Q: What does r2SCAN+rVV10 give for PtSnCO6 (P2_1)?
A: The magnetic moment per atom is 0.00 μB/atom.